{"formula": "CrNi8Ir2", "sg": "No. 12", "xc": "r2SCAN+SOC", "orbital moment per Cr atom for M ∥ [0.82 0 1] [μB]": 0.017, "orbital moment per Ir atom for M ∥ [0.82 0 1] [μB]": 0.076, "orbital moment μL of Cr for b-axis magnetisation [μB]": 0.010, "orbital moment μL of Ir for b-axis magnetisation [μB]": 0.068}
{"formula": "BiFeF6", "sg": "R-3", "xc": "r2SCAN+SOC", "orbital moment per Fe atom for M ∥ [−0.18 1 0.04] [μB]": 0.012, "orbital moment per Fe atom for M ∥ [1 0.66 −0.15] [μB]": 0.012}
{"formula": "HfFe2Pd8", "sg": "C2/m", "xc": "r2SCAN+SOC", "orbital moment μL of Hf for b-axis magnetisation [μB]": -0.013, "orbital moment μL of Fe for b-axis magnetisation [μB]": 0.061, "orbital moment per Hf atom for M ∥ [0.53 0 1] [μB]": -0.013, "orbital moment per Fe atom for M ∥ [0.53 0 1] [μB]": 0.067}
{"formula": "CoPt", "sg": "No. 63", "xc": "r2SCAN+SOC", "orbital moment μL of Co for spins parallel to the c axis [μB]": 0.067, "orbital moment μL of Pt for spins parallel to the c axis [μB]": 0.096, "orbital moment μL of Pt for b-axis magnetisation [μB]": 0.081}
{"formula": "YMnAl2", "sg": "No. 63", "xc": "r2SCAN+SOC", "mL(Y) with spins along the a direction [μB]": -0.007, "mL(Mn) with spins along the a direction [μB]": 0.013, "orbital moment μL of Y for b-axis magnetisation [μB]": -0.005, "orbital moment μL of Mn for b-axis magnetisation [μB]": 0.012}
{"formula": "WCrNiIr", "sg": "Pmmm", "xc": "r2SCAN+SOC", "orbital moment μL of W for b-axis magnetisation [μB]": -0.023, "orbital moment μL of Cr for b-axis magnetisation [μB]": 0.018, "orbital moment μL of Ir for b-axis magnetisation [μB]": 0.017, "mL(W) with spins along the a direction [μB]": -0.032}
{"formula": "WCo5", "sg": "No. 189", "xc": "r2SCAN+SOC", "orbital moment μL of W for spins parallel to the c axis [μB]": -0.001, "mL(W) with spins along the a direction [μB]": 0.031}
{"formula": "Ca2MnTe3", "sg": "No. 63", "xc": "r2SCAN+SOC", "mL(Mn) with spins along the a direction [μB]": 0.039, "orbital moment μL of Mn for spins parallel to the c axis [μB]": 0.031}
{"formula": "K3Sr2RuO6", "sg": "C2/m", "xc": "r2SCAN+SOC", "μ_orb of Ru (spins ∥ [103]) [μB]": -0.017, "orbital moment μL of Ru for b-axis magnetisation [μB]": -0.016}
{"formula": "RbRhTeO6", "sg": "P312", "xc": "r2SCAN+SOC", "orbital moment μL of Rh for spins parallel to the c axis [μB]": 0.007, "orbital moment μL of O for spins parallel to the c axis [μB]": 0.006, "mL(Rh) with spins along the a direction [μB]": 0.054, "mL(O) with spins along the a direction [μB]": 0.006}
{"formula": "Li6FeN4", "sg": "P42/nmc", "xc": "r2SCAN+SOC", "orbital moment μL of Fe for spins parallel to the c axis [μB]": -0.006, "orbital moment μL of N for spins parallel to the c axis [μB]": 0.003, "mL(Fe) with spins along the a direction [μB]": -0.006, "mL(N) with spins along the a direction [μB]": 0.002}
{"formula": "CoNi2InN", "sg": "No. 123", "xc": "r2SCAN+SOC", "mL(Co) with spins along the a direction [μB]": 0.036}